HSE06 gives Zn2In3 in P-3m1, #164 a K_0 of 42 GPa.
r²SCAN gives AgMnInSe3 in P1, #1 a K_0 of 51 GPa.
MACE-MPA-0 (machine-learned potential) gives MoPt2Ni in P4/mmm, #123 a K_0 of 249 GPa.
GGA-PBEsol predicts that Ag2HgGeTeSSe2 in P1, #1 has a K_0 of 46 GPa.
PET-MAD-S 1.6 (machine-learned potential) predicts that MgAg2GeO4 in I-4, #82 (remark: doubtful: the cell is unstable against strain in DFT) has a K_0 of 101 GPa.
HSE06 gives Rh5Ni in P4/mmm, #123 a K_0 of 278 GPa.
HSE06 predicts that MgNiP in P4/nmm, #129 has a K_0 of 116 GPa.
r²SCAN predicts that TiNb3 in P4/mmm, #123 has a K_0 of 159 GPa.
PET-OMAD-S (machine-learned potential) gives Sc6SnSi2Te3 in C2/m, #12 a K_0 of 67 GPa.
LDA gives ordered Hg0.75Zn0.25Te in I-42m, #121 a K_0 of 48 GPa.
PET-OMAD-S (machine-learned potential) predicts that TiRhPtAu in Pmmm, #47 has a K_0 of 222 GPa.
MACE-MPA-0 (machine-learned potential) gives Sb4BNAs4 in I-4, #82 a K_0 of 30 GPa.
r²SCAN gives ordered NbAs0.5P0.5 in Pc, #7 a K_0 of 183 GPa.
r²SCAN predicts that KSnAlF6 in P1, #1 has a K_0 of 26 GPa.
GGA-PBEsol gives Mn5Al2 in R-3m, #166 (remark: doubtful) a K_0 of 197 GPa.
SevenNet-l3i5 (machine-learned potential) gives Co2GaGe2 in P-3m1, #164 a K_0 of 125 GPa.
PET-MAD-S 1.6 (machine-learned potential) predicts that AuP2 in P21/c has a K_0 of 82 GPa.
HSE06 predicts that NbMo7 in P4/mmm, #123 has a K_0 of 275 GPa.
rVV10 gives MnNiPdO6 in P312 a K_0 of 75 GPa.
PET-MAD-S 1.6 (machine-learned potential) gives Mg2LaZnP3 in P63/mmc, #194 a K_0 of 62 GPa.
HSE06 predicts that Cu2AgZn in P4/mmm, #123 has a K_0 of 107 GPa.
GGA-PBEsol predicts that NaTlSe2 in R3m, #160 has a K_0 of 37 GPa.
GGA-PBEsol gives WPd2In in P4/mmm, #123 a K_0 of 189 GPa.
HSE06+D3(BJ) predicts that HfSnSe2Te2 in P-3m1, #164 has a K_0 of 40 GPa.